Simulation summary

Within DFT-PBEsol, a neutral silicon-on-germanium antisite defect in Si$_{3}$C$_{2}$Ge [No. 25] (relative to the pure elements, supercell of 24 atoms) (remark: doubtful: it includes the strain energy of another functional's geometry) is found to have a defect formation energy of -0.12 eV.

The neutral ruthenium vacancy in LaAlRu [No. 74] (+2.25% biaxial strain in the (001) plane of the ordered structure, 24-atom supercell, referenced to the pure elements) was studied in revPBE (remark: doubtful: it includes the strain energy of another functional's geometry), where its defect formation energy equals 0.96 eV.

The neutral silicon vacancy (site 2 of 2) in NbTi$_{3}$Si$_{4}$ [No. 47] (relative to the pure elements, supercell of 32 atoms) was studied in DFT-PBEsol (remark: doubtful: it includes the strain energy of another functional's geometry), where its defect formation energy equals 2.11 eV.

A neutral scandium-on-indium antisite defect (site 2 of 2) in Sc$_{4}$In$_{3}$N$_{7}$ [No. 12] (relative to the pure elements, supercell of 28 atoms) was studied in DFT (LDA) (remark: doubtful: it includes the strain energy of another functional's geometry), where its defect formation energy equals -4.49 eV.